Calculated properties

Compound & Space group & Case & Theory & Computed smallest direct gap [eV] & experiment \\
\hline
Pb3O4 & P21/c & - & hybrid DFT (HSE06) & 2.936 & - \\
LiYTe₂ & I4₁/amd & - & hybrid DFT (HSE06) & 1.590 & - \\
beta-SrCN2 & R-3m & - & DFT-PBEsol & 4.174 & - \\
ordered Rb₀.₅Li₀.₅GaS₂ & I4̄ & - & hybrid DFT (HSE06) & 3.591 & - \\
SnGeHgO₂Cl₂ & Cm & - & DD-r²SCANH & 3.832 & - \\
AgZrPO₅ & C2/c & - & RS-DDH & 5.646 & - \\
Ga₅NP₄ & Imm2 & on the lattice of Al5NP4 & B3LYP & 1.524 & - \\
CaMg5Bi4 & P-3m1 & - & hybrid DFT (HSE06) & 0.632 & - \\
Sn₂TiSiO₆ & R3 & on the lattice of Sn2HfSiO6 & vdW-DF-cx & 1.359 & - \\
MgCu₂SiSTe₃ & Cm & - & DFT (LDA) & 0.842 & - \\
InAl4P4As & R3m & -2% uniaxial strain along [1-100] & AM05 & 1.996 & - \\
NaScSeTe & I2₁2₁2₁ & - & hybrid DFT (HSE06) & 3.047 & - \\
ordered W₀.₅Mo₀.₅O₂ & R3m & - & DFT (r2SCAN) & 1.434 & - \\
AlBAs₂ & P4̄m2 & - & DFT (LDA) & 0.379 & - \\
15R-zinc monosulfide & - & +1.2% uniaxial strain along [11-20] & hybrid DFT (HSE06) & 3.391 & ZnS (sphalerite, F-43m): band gap = 3.8 eV (p-type) \\
ordered In₀.₇₅Al₀.₂₅P₀.₅Sb₀.₅ & Cm & - & DFT (r2SCAN) & 0.535 & - \\
CsRb₂YI₆ & R3 & - & hybrid DFT (HSE06) & 4.728 & - \\
CsCuC₂ & P4₂/mmc & - & hybrid DFT (HSE06) & 2.818 & - \\
BaAl2Te4 & Cccm & - & DFT-PBEsol & 1.549 & - \\
Ca₂LaTaO₆ & R3̄ & - & r²SCAN+rVV10 & 4.483 & - \\
hexagonal barium dibromide & P6̄2m & - & QSGW & 6.629 & - \\
zinc-blende magnesium selenide & - & - & hybrid DFT (HSE06) & 3.636 & band gap = 4.05 eV (zinc blende, 300 K) \\
scheelite-type zirconium(IV) silicate & - & - & HISS & 7.060 & - \\
Al₂PAsO₈ & Cmmm & +1.2% shear strain between [001] and [100] & mTASK & 3.772 & - \\
ordered Mg₀.₈Cd₀.₂O & I4/m & - & mTASK & 5.261 & - \\
barium zinc oxide & P3₁21 & - & optB86b-vdW & 2.427 & - \\
RbSnH & P2₁/m & - & DFT-PBEsol & 0.549 & - \\
CdAu₂GeS₂Se₂ & C2 & - & rMGGAC & 1.552 & - \\
ordered PbS₀.₂₅Se₀.₅Te₀.₂₅ & R3m & +3% biaxial strain in the (11-20) plane, other dimensions held & r²SCAN+SOC & 0.581 & - \\
In2GaAlP4 & P3m1 & at 4 GPa & PBEsol+SOC & 0.783 & - \\
CaV₂O₅ & Pmmn & - & DFT-PBEsol & 0.445 & - \\
RbScGeCl₆ & P312 & -2.25% biaxial strain in the (10-10) plane, other dimensions held & evGW0@r²SCAN & 6.385 & - \\